First-principles data

Ag2HgGeSeS3 (Cm), (110) surface, ending in half a plane of Hg over Se, from the bulk band edges | r2SCAN | conduction band minimum below the vacuum level: 5.07 eV
(1 1 0)-oriented monoclinic La3Os2O10 surface (No. 12), top layer a half-occupied layer of La, then O and O, from the bulk band edges | r2SCAN | ionization energy: 3.68 eV
PdSe2O5 (C2/c), Cl on O's site, site 8f at 0.13 0.23 0.13, in equilibrium with the phases into which the crystal would decompose | r2SCAN+rVV10 with HSE06 band edges | midgap formation energy: 1.92 eV
stibiocolumbite (NbSbO4), O interstitial | r2SCAN with HSE06 band edges (remark: further charges may be stable) | trap level Et − Ev (+2/0): 0.90 eV | trap depth Ec − Et (+2/0): 2.83 eV | trap level Et − Ev (0/−2): 1.95 eV | trap depth Ec − Et (0/−2): 1.77 eV
beta-Ga2O3 (No. 12), S at the O position neighboring interstitial H | HSE06 (remark: shallow levels aren't counted) | most negative stable charge state: 1 e
rhombohedral ThHTeBr (No. 160) | r2SCAN+rVV10 | shortest Th–H bond length: 2.38 Å | shortest H–Br bond length: 3.03 Å | shortest Th–Te bond length: 3.11 Å
orthorhombic ordered Cd0.5Zn0.5S (No. 26), Cd interstitial, at the allowed chemical potentials that minimize its formation energy | r2SCAN with HSE06 band edges (remark: further charges may be stable) | midgap formation energy: 1.58 eV
scheelite-type BaWO4 (I41/a), F on O's site, in the growth that favours it most | r2SCAN with HSE06 band edges | formation energy (charge +1, Fermi level at VBM): -2.54 eV | formation energy (charge 0, Fermi level at VBM): 1.72 eV | formation energy (charge -1, Fermi level at VBM): 6.70 eV
tetragonal AgGa2AsSe2 (No. 119), Si at the Ga position | DD-RSH-CAM | trap level Et − Ev (+1/0): 1.17 eV | trap depth Ec − Et (+1/0): 0.01 eV
(1 0 0)-oriented orthorhombic CaMgSi surface (No. 62), top layer Ca, then Mg, from the bulk band edges | r2SCAN | conduction band minimum below the vacuum level: 1.86 eV
(2 0 -1)-oriented monoclinic ordered Cu2Hg0.6Zn0.4SnS4 surface (No. 5), top layer S, then Zn, from the bulk band edges | HSE06 | conduction band minimum below the vacuum level: 5.16 eV
triclinic WO3 (P-1), (001) surface, ending in O over WO2, from the bulk band edges | r2SCAN | ionization energy: 8.27 eV
cubic ordered Mg0.25Hg0.75Se (No. 215), Al at the Mg position, at the allowed chemical potentials that minimize its formation energy | r2SCAN+rVV10 with HSE06 band edges (remark: Its formation energy is below zero at every Fermi level, so either the crystal takes up this defect in bulk, or a competing phase that would limit it isn't listed) | midgap formation energy: -0.57 eV
orthorhombic MgSnAsP (No. 24), P vacancy | r2SCAN+rVV10 with HSE06 band edges | ZPL for capture of a valence-band hole (initial charge state -1): 0.88 eV | Franck–Condon shift for hole capture at charge -1: 0.24 eV | average phonon energy for hole capture in charge state -1: 17 meV | HR factor S, lower limit (h⁺ capture, charge state -1): 14.1 | classical activation barrier to radiationless hole capture at a centre of charge -1: 0.43 eV | free-to-bound emission peak (radiative hole capture, initial q = -1): 0.64 eV
MnSc2SnO6 (R3), (10-14) surface, ending in O over 2 O | r2SCAN+U | mean surface energy γ: 1.35 J/m^2 | depth of empty surface states below the conduction band minimum: 0.25 eV | mean tensile surface stress averaged over in-plane directions: 1.5 N/m
cubic perovskite SrSiO3, Cl at the O position | HSE06 | trap level Et − Ev (+1/0): 4.70 eV | trap depth Ec − Et (+1/0): 0.01 eV
triclinic C2H8NNaO6P2 (No. 2), Na vacancy | r2SCAN+rVV10 with HSE06 band edges (remark: further charges may be stable) | unpaired-electron count n_unp at a net charge of 0: 1 | unpaired-electron count n_unp at a net charge of -1: 0.00
tetragonal CaAg2O4 (No. 88), O interstitial | r2SCAN with HSE06 band edges | zero-phonon line (ZPL) for electron capture at q = +1: 1.61 eV | lattice relaxation energy for electron capture by the +1 charge state: 0.20 eV | mean phonon energy of the q → q − 1 electron-capture transition with q = +1: 52 meV | lower bound on the HR factor for electron capture at charge +1: 3.7 | classical ΔEb for nonradiative electron capture at charge +1: 2.54 eV | luminescence peak if a centre of charge +1 captures an electron radiatively: 1.41 eV
(2 1 1)-oriented zinc-blende BeS surface, top layer a half-occupied layer of BeS, then BeS, from the bulk band edges | r2SCAN | conduction band minimum below the vacuum level: 2.80 eV
cristobalite-type BPO4 (I-4), (100) surface, ending in half a plane of O over O, from the bulk band edges | r2SCAN | ionization energy: 10.77 eV
triclinic ZnIn2TeSe3 (No. 1), Te-on-Se antisite, 1a site (0.65, 0.62, 0.75), most favorable growth conditions for the defect | r2SCAN+rVV10 with HSE06 band edges | midgap formation energy: 0.05 eV
Ag2GaAlO4 (P-3m1), N on O's site, site 2d at 1/3 2/3 0.08 | HSE06 (remark: further charges may be stable) | trap level Et − Ev (0/−1): 0.75 eV | trap depth Ec − Et (0/−1): 1.68 eV
Ga4TiO8 (C2/m), Ga on Ti's site | HSE06 (remark: further charges may be stable) | trap level Et − Ev (+1/−1): 0.85 eV | trap depth Ec − Et (+1/−1): 3.41 eV
rhombohedral BaAl2Sb2O7 (No. 155), Si at the Al position, at the allowed chemical potentials that minimize its formation energy | r2SCAN with HSE06 band edges | formation energy (charge +1, Fermi level at VBM): -2.00 eV | formation energy (charge -1, Fermi level at VBM): 5.59 eV